Computed values

When the antipolar Pbca phase of ZrO2 with 3.12% of anion sites occupied by N and 1.56% of O sites left vacant for charge compensation (lattice-matched to the (111) plane of the polar phase at +2% biaxial strain, in its own lowest-energy orientation, Zr32O61N2 supercell) is calculated with r2SCAN (remark: not checked against measurements), the energy relative to the polar Pca21 film is 0.7 meV per formula unit. We ran r2SCAN on monoclinic (P21/c) HfO2 with Gd on 6.25% of the cation sites and compensating vacancies on 1.56% of the O sites (clamped to the polar phase's (111) plane at -2% biaxial strain, in its own lowest orientation, one quasi-random Hf30Gd2O63 cell) (remark: not checked against measurements; the monoclinic phase is strongly distorted) and found that its energy relative to the polar Pca21 film is -11.1 meV per formula unit. When P21/c Hf0.5Zr0.5O2 with 12.5% of the cations replaced by Gd, charge-balanced by O vacancies at 3.12% site concentration (in-plane lattice fixed to the polar phase's (111) plane at +2% biaxial strain, most stable orientation of this phase, one Hf14Zr14Gd4O62 special quasirandom structure) is calculated with HSE06 on r²SCAN+rVV10 geometries (remark: not checked against measurements; the polar phase is strongly distorted), the energy relative to the polar Pca21 film is 13.7 meV per formula unit. When scandium-doped HfO2, antipolar orthorhombic phase (Pbca), 6.25% of cation sites doped, 1.56% of oxygen sites vacant as compensation (in-plane lattice fixed to the polar phase's (111) plane at -3% biaxial strain, most stable orientation of this phase, one Hf30Sc2O63 special quasirandom structure) is calculated with PBEsol (remark: not checked against measurements), the energy relative to the polar Pca21 film is -26.2 meV per formula unit.